First-principles data

Q: What does DFT (r2SCAN) give for ordered Mg0.5Hg0.5Te0.75Se0.25 in Pm, monoclinic?
A: The hole mass (harmonic mean over directions) is 0.424 m_e, the shear modulus (Hill average) is 14.45 GPa, the Young's modulus (Hill average) is 38.78 GPa, the energy of mixing from MgHgTe2 and MgHgSe2 in the Pmn21 structure is -11.77 meV/atom, the Poisson's ratio (Hill average) is 0.342 and the longitudinal speed of sound in a polycrystal is 3.221 km/s.

Q: What does DFT (r2SCAN) give for Zr3SiN in Cmcm, orthorhombic?
A: The energy of formation is -1.31 eV per atom.

Q: What does DFT-PBEsol give for AlScLa2O6 in R-3, rhombohedral?
A: The energy of formation is -3.53 eV per atom.

Q: What does r2SCAN+D3(BJ) give for a 2D form of PoHgSe2 in C2/m, monoclinic (3-layer-thick film)?
A: The hole mass (harmonic mean over directions) is 0.776 m_e.

Task: estimate the HISS result for the SnNiLa3 (10-10) surface in P63/mmc, hexagonal (film 19.2 angstroms in thickness) (remark: doubtful: it includes the strain energy of another functional's geometry).
Answer: surface energy 0.62 J/m²

Task: estimate the HISS result for the BiRbF6 (11-20) surface in R-3, rhombohedral (film 3.9 angstroms in thickness).
Answer: calculated band gap 6.60 eV

Task: estimate the DFT (LDA) result for Hf2S2TeSe in Imm2 (remark: doubtful: it includes the strain energy of another functional's geometry).
Answer: energy of formation -1.33 eV per atom

Q: What does rVV10 give for the neutral V_{Se} defect in ZnSnSeTe in Cm, monoclinic (calculated in a cell of 36 atoms)?
A: The density of states within about 0.4 eV of the Fermi level is 0.103 states/eV per atom.

Task: estimate the DFT-PBEsol result for Y4P4Te3Se in Cm.
Answer: energy of formation -1.25 eV per atom

Q: What does hybrid DFT (HSE06) give for the TlAt (001) surface in Fm-3m, cubic (film 10.5 angstroms in thickness)?
A: The ionization potential is 5.54 eV.

Task: estimate the TM result for Al4N2PAs in Cm, monoclinic.
Answer: density of states within about 0.4 eV of the Fermi level 0.100 states/eV per atom

Task: estimate the hybrid DFT (HSE06) result for the Zn_{Ni} defect (10-fold site) in InNi5V in P4/mmm, tetragonal (1 out of 20).
Answer: substitution energy 0.55 eV

Task: estimate the PBEsol+D3(BJ) result for CdO in Fm-3m (remark: doubtful: it includes the strain energy of another functional's geometry).
Answer: energy of formation -1.09 eV per atom
Measurements on CdO (Fm-3m) find a formation enthalpy of -258.2 kJ/mol (fcc, 298 K).

Task: estimate the DFT-PBEsol result for RhAl3S6 in R-3.
Answer: mean electron mass 0.64 electron masses

Q: What does hybrid DFT (HSE06) give for the O_{F} defect in a sheet of CuF3 (1 out of 24)?
A: The lattice constant a is 5.030 Å, the height between the outermost atoms is 2.106 Å, the mean distance from the doped site to its 2 nearest neighbours is 1.944 Å and the change in area per atom is 0.230 %.

Task: estimate the HSEsol result for Ru substituting for Rh in ScHfIrRh in F-43m (1 in 8).
Answer: density of states within about 0.4 eV of the Fermi level 0.498 states/eV per atom